transfer of PF2 from adsorbed Mo(PF2) to the Mo(110) surface, leaving a Mo adatom was studied in rev-vdW-DF2 (remark: the saddle has no imaginary mode on a rigid slab), where its d(Mo–P) at the transition state for the bond being cleaved equals 2.61 Å, its net atomic Bader charges summed over the adsorbate in the transition state equals -0.62 e and its ZPE difference between transition state and initial state equals -0.01 eV.
*Mo(PF3)2 → *Mo(PF3) + *PF3 on the Si-terminated (110) facet of Mo3Si was studied in rev-vdW-DF2, where its d(Mo–P) at the transition state for the bond being cleaved equals 3.21 Å, its absolute value of the transition-state imaginary frequency, frozen slab equals 116 cm-1, its net atomic Bader charges summed over the adsorbate in the transition state equals 0.00 e and its ZPE difference between transition state and initial state equals -0.04 eV.